Calculations on the recoil ejection of SiH from the surface of H-covered Si(110) with one H adsorbed on each first-layer Si atom (kick along the outward normal to the group SiH as a whole, which has 3 Si-Si bonds to the surface and whose Si lies 1.22 Å below the highest atom, 1.25 nm² cell at 0 K, one trajectory after a recoil of 10.53 eV) with r2SCAN molecular dynamics yield a F_restoring on SiH at t = 76.14 fs of 0.36 eV/Å and a F_restoring on SiH at t = 98.74 fs of 0.59 eV/Å.